Calculated properties

yttrium carbide Y₃C, (112̄0)-oriented film, about 7 Å thick, with Lu for the outermost Y; SG4; computed VBM–CBM gap: 0.0 eV
In₆AsSb₅ (space group Amm2); hybrid DFT (HSE06); computed VBM–CBM gap: 0.0 eV
IGZO (space group R3m); HSE06+D3(BJ); computed VBM–CBM gap: 3.0 eV [experiment: InGaZnO4 (R-3m): band gap = 3.5 eV (single crystal)]
intermetallic IrPd₂Zn₅ (space group I4/mmm); DFT (r2SCAN); computed VBM–CBM gap: 0.0 eV
vanadium aluminum nitride V₂AlN (space group R3̄m); DFT (r2SCAN); computed VBM–CBM gap: 0.0 eV
Sr2OTe (space group Cmcm), (100) surface, 10.6 Å film; HISS; computed VBM–CBM gap: 2.2 eV
yttrium zirconate (space group C2/m), (010) slab, 14.1 Å film; hybrid DFT (HSE06); computed VBM–CBM gap: 5.1 eV
Li₄Tl₂Al₂Se₃S₅ (space group P1); B1WC; computed VBM–CBM gap: 2.7 eV
Ta3W (space group R-3m); TM; computed VBM–CBM gap: 0.0 eV
InAlSeS (space group Cm); hybrid DFT (HSE06); computed VBM–CBM gap: 0.0 eV
Sr2Cu (space group Pnma), (010) surface, 6.4 Å film; HISS; computed VBM–CBM gap: 0.0 eV
intermetallic LaAg₃Zn₂ (space group P6₃/mmc); optPBE-vdW; computed VBM–CBM gap: 0.0 eV
intermetallic BaMgAg, (001)-oriented film, about 9 Å thick (on the ordered crystal's own axes); hybrid DFT (HSE06); computed VBM–CBM gap: 0.0 eV
K₂TeBr₄ (space group I4/mmm); hybrid DFT (HSE06); computed VBM–CBM gap: 2.8 eV
In4AlP4Sb (space group Imm2); hybrid DFT (HSE06); computed VBM–CBM gap: 1.0 eV
intermetallic Co₂NiPt₂ (space group Amm2); DFT (PBEsol) (remark: doubtful: it relaxed to a cell whose proportions differ from the given one's by over 8%); computed VBM–CBM gap: 0.0 eV
Y4Rh2Au (space group R-3m), (10-11) surface, 12.4 Å film; DFT (r2SCAN); computed VBM–CBM gap: 0.0 eV
Sb2TeSeBr2 (space group Pm); DSH; computed VBM–CBM gap: 1.4 eV
tin hafnium fluoride Sn₂HfF₈ (space group C2/m), two-dimensional (2D) nanosheet, 1 layer; WC; computed VBM–CBM gap: 4.9 eV
MgRuNiAl (space group F-43m), (110) surface, 4.2 Å film; hybrid DFT (HSE06); computed VBM–CBM gap: 0.0 eV
IrCoCuAl, (110) film, about 8 Å thick, with Ni for the outermost Al; HSE03; computed VBM–CBM gap: 0.0 eV
intermetallic Ti₂ZnAl₃ (space group Cmmm), (100) slab, 3.8 Å film; DFT (r2SCAN); computed VBM–CBM gap: 0.0 eV
cesium tribromide (space group R3̄m); HISS+SOC; computed VBM–CBM gap: 3.7 eV
Ni7Cu2 (space group P-31m); DFT-LDA; computed VBM–CBM gap: 0.0 eV
magnesium zirconium nitride MgZrN₂, (001)-oriented film, about 11 Å thick ({11-20} on the underlying hexagonal axes), with Cd for the outermost Mg; HSEsol; computed VBM–CBM gap: 2.3 eV
LaCoBC (space group P4/nmm), (001) slab, 7.7 Å film; DFT (PBEsol); computed VBM–CBM gap: 0.0 eV
scandium aluminum gallium oxide Sc₆AlGaO₂ (space group Fmmm); hybrid DFT (HSE06); computed VBM–CBM gap: 0.0 eV
In2SeS (space group P2/m), (100) surface, 13.9 Å film; DFT (PBEsol); computed VBM–CBM gap: 0.0 eV
intermetallic Ir₄Ni₅ (space group I4/mmm), (110) slab, 5.5 Å film; DFT (r2SCAN); computed VBM–CBM gap: 0.0 eV
scandium copper phosphide ScCu₄P₂ (space group R3̄m); MGGAC; computed VBM–CBM gap: 0.0 eV
intermetallic RhPt₂Al₃ (space group P4/mmm), (110) slab, 10.3 Å film; optB88-vdW; computed VBM–CBM gap: 0.0 eV
magnesium cobalt arsenide MgCoAs (space group Pnma), (110) slab, 5.0 Å film; hybrid DFT (HSE06); computed VBM–CBM gap: 0.0 eV